First-principles data

niobium tungsten sulfide (NbWS4) (Cm, no. 8), ultrathin sheet, 1-layer by PBE+D3(BJ) → cleavage energy 0.59 J/m2